Computed values

According to RPBE, a Si dangling bond bonded to two C atoms and one N atom near the interface between nitrided SiO2 and 4H-SiC(11-20) (0.6 Å into the 4H-SiC from interface 2, total charge 0, reaction: Si• + H2 → Si-H + H) (remark: one path at one site in one model; a doubtful saddle; no saddle lies above both ends; the same calculation in HSE06 missed its lab check) has an E_a (forward) of 0.62 eV. At the HSE06 level, Hf on Ga's site with added H near the interface of amorphous HfO2 on amorphous InGaZnO4 (2.9 Å into the amorphous InGaZnO4 from interface 1) (remark: one site in one model; not checked against measurements) shows a hydrogen binding energy with respect to interstitial H 5.8 Å into amorphous InGaZnO4 (positive = bound), Fermi level at the valence-band maximum of amorphous InGaZnO4 of -0.38 eV, a hydrogen binding energy with respect to interstitial H 5.8 Å into amorphous InGaZnO4 (positive = bound), Fermi level in the middle of the amorphous InGaZnO4 band gap of -0.38 eV and an E_b(H) referenced to H interstitial 5.8 Å inside a-InGaZnO4, bound > 0, E_F = E_C of a-InGaZnO4 of -0.38 eV. At the rev-vdW-DF2//r2SCAN+rVV10 level, the etch step (*O)2(*SiH)SiF + HF(g) + H2O(g) → (*O)2SiF2 + *SiH2 + H2O(g) (HF breaking the Si-Si dimer bond, with H2O as the proton's relay; O inserted in two of its back bonds) on Si(100)-(2×1), with one H on each dimer atom (1.18 nm² cell) (remark: r2SCAN+rVV10 missed its lab check on barriers) shows a barrier height measured from the adsorbed state of 1.17 eV, an energy of the TS referenced to the separated reactants of 0.42 eV and an E_TS − E_products(ads) of 2.41 eV. According to DD-PBE0, O interstitial in 5:1:3 (In:Ga:Zn) amorphous In-Ga-Zn oxide (at a site where it rests at charge 0 as a peroxide ion, with O bonded to In at 2.15 Å, In at 2.15 Å, Ga at 2.33 Å, and O bonded to Ga at 1.91 Å, In at 2.51 Å, Fermi level at the conduction band minimum, against ½O2) (remark: a learned potential made the glass; not checked against measurements, and a related check on crystals missed; a single hole may be bound too weakly; one site in one model) has a formation energy in charge state -1 of 0.08 eV. According to r2SCAN+rVV10, monoclinic P21/c HfO2 (ε_xx = ε_yy = +2% referred to the polar phase's (111) plane, this phase's own lowest-energy orientation) has a density of 10.547 g/cc and an effective frequency of the polar lattice vibrations of 340 1/cm. According to LAK on r2SCAN geometries, an O atom (bonded to 3 In; 3.86 Å from the defect) at interstitial H (charge -1; as H on metal; nearest metals In at 1.9 Å, In at 1.9 Å, In at 2.7 Å, In at 2.7 Å and In at 3.4 Å) in amorphous In2O3 (a-In2O3) (remark: such values missed their lab check; a learned potential made the glass; usually not the lowest form at this charge; includes a lasting rearrangement of the glass) has a NQCC C_Q for ¹⁷O of 4.23 MHz. According to r²SCAN, an In atom (neighbours O at 2.14, 2.15, 2.17, 2.17 and 2.41 Å; nearest metal Ga at 3.15 Å; 2.27 Å from the defect) at an O vacancy (charge +1; the missing O was bonded to 3 In and 1 Zn; nearest metals In at 2.1 Å, Zn at 2.2 Å, In at 2.3 Å, In at 2.5 Å and Ga at 3.3 Å) in amorphous indium gallium zinc oxide with an atomic ratio of In:Ga:Zn = 2:1:1 (remark: not checked against measurements; a learned potential made the glass; it may ionize in a larger cell; this method's Ga and In couplings were 30 to 70% too small in two measured radicals; the isotropic part lacks core polarization; this form is never the stable one in HSE06) has an isotropic hyperfine parameter a for In-115 of 1284 MHz, a principal hyperfine parameter A_ii of ¹¹⁵In (smallest in magnitude) of 1260 MHz, a ¹¹⁵In HFCC (intermediate-magnitude principal component) of 1262 MHz and a ¹¹⁵In hyperfine interaction along the principal axis of strongest coupling of 1328 MHz. According to r2SCAN+rVV10, (Zn, Zr)-codoped w-GaN with Zn on 16.7% and Zr on 16.7% of cation sites (σ = 0, single SQS configuration, Ga32Zn8Zr8N48) (remark: this method missed its lab check) has an ordinary component of the high-frequency dielectric tensor, E ⊥ c of 6.11 and a high-frequency dielectric constant parallel to the c axis of 6.26.